Simulation summary

When InTiMg4 (Amm2, No. 38) is calculated with DFT-r2SCAN, the avg. distance from Mg to its 12 NNs is 3.129 Å. When Sn4La4Zn3Mg (C2/m, No. 12) is calculated with DFT-r2SCAN, the avg. distance from Mg to its 12 NNs is 3.209 Å and the avg. distance from Zn to its 12 NNs is 3.202 Å.